Simulation summary

Task: estimate the GGA-PBEsol result for ordered Sn0.75Ge0.25O2 (Cm).
Answer: enthalpy of formation -1.67 eV atom⁻¹

Q: What does GGA-PBEsol give for CaAl2ZrO6 (Imm2)?
A: The enthalpy of formation is -3.22 eV atom⁻¹.

Q: What does r²SCAN give for ordered Si0.5Ge0.5 (I-4m2)?
A: The enthalpy of formation is 0.44 eV atom⁻¹.

Task: estimate the DFT-LDA result for PtNi3Ge2Si2 (Pm).
Answer: enthalpy of formation -0.47 eV atom⁻¹

Task: estimate the GGA-PBEsol result for In3Ga3P2As4 (Pm).
Answer: enthalpy of formation -0.24 eV atom⁻¹

Q: What does GGA-PBE give for GeC (Cm)?
A: The enthalpy of formation is 0.65 eV atom⁻¹.

Q: What does PBE+U give for Ca2ScFe3O8 (P4/mmm)?
A: The enthalpy of formation is -2.51 eV atom⁻¹.

Task: estimate the BLYP result for VNbCN (R3m) (remark: doubtful: it includes the strain energy of another functional's geometry).
Answer: enthalpy of formation -0.75 eV atom⁻¹

Task: estimate the LAK result for HfWN2 (P-6m2) (remark: doubtful: it includes the strain energy of another functional's geometry).
Answer: enthalpy of formation -0.82 eV atom⁻¹

Task: estimate the GGA-PBEsol result for K2WCl6 (Fm-3m).
Answer: enthalpy of formation -1.38 eV atom⁻¹
Measurements on it find a formation enthalpy of -1380 kJ/mol, or -1.589 eV/atom (single crystal, 298 K).

Task: estimate the GGA-PBEsol result for LuMnHg2 (P4/mmm).
Answer: enthalpy of formation -0.11 eV atom⁻¹

Q: What does GGA-PBE give for FeRuP (Amm2)?
A: The enthalpy of formation is -0.40 eV atom⁻¹.

Q: What does PET-MAD-S 1.6 (machine-learned potential) give for BiPd (P2_1/c)?
A: The enthalpy of formation is -0.27 eV atom⁻¹.

Task: estimate the RPBE result for ordered InGa0.5Al0.5S3 (R3).
Answer: enthalpy of formation -0.67 eV atom⁻¹

Q: What does GGA-PBE give for Cu3Fe (Fm-3m)?
A: The enthalpy of formation is 0.17 eV atom⁻¹.

Task: estimate the PBEsol+D3(BJ) result for CsBi2 (Fd-3m) (remark: doubtful: it includes the strain energy of another functional's geometry).
Answer: enthalpy of formation -0.37 eV atom⁻¹

Q: What does MACE-MPA-0 (machine-learned potential) give for TaCo2Al (P4/mmm) (remark: doubtful: it relaxed to a cell whose proportions differ from the given one's by over 8%)?
A: The enthalpy of formation is -0.40 eV atom⁻¹.

Q: What does GGA-PBE give for ordered TiVSi1.5Ge0.5 (Pm)?
A: The enthalpy of formation is -0.51 eV atom⁻¹.

Q: What does r²SCAN give for Pb2ZrSnSe6 (Cm)?
A: The enthalpy of formation is -0.72 eV atom⁻¹.

Task: estimate the revPBE result for CuCoAl2 (P4/mmm).
Answer: enthalpy of formation -0.39 eV atom⁻¹

Q: What does GGA-PBEsol give for Ca2CuO2Cl2 (I4/mmm)?
A: The enthalpy of formation is -2.14 eV atom⁻¹.

Q: What does rVV10 give for a 2D sheet of PbGeSe2Te?
A: The enthalpy of formation is -0.04 eV atom⁻¹.

Task: estimate the DFT-LDA result for ordered In0.75Ga0.25Te0.875S0.125 (Amm2) (remark: doubtful: it includes the strain energy of another functional's geometry).
Answer: enthalpy of formation -0.24 eV atom⁻¹

Q: What does SevenNet-l3i5 (machine-learned potential) give for W3CoGe2Si6 (C2/m)?
A: The enthalpy of formation is -0.22 eV atom⁻¹.